Zr₅Sn₃O (P6₃/mcm) by r²SCAN => volume 20 A^3/atom
Hf₃TaRu₄ (P4/mmm) by r²SCAN => volume 17 A^3/atom